At the HSE06 level, KBrF in I4/mmm shows a computed bandgap of 3.19 eV.
At the DD-r2SCANH with spin-orbit coupling level, triclinic Na5Au(CO3)3 in P-1, triclinic shows a computed bandgap of 4.00 eV.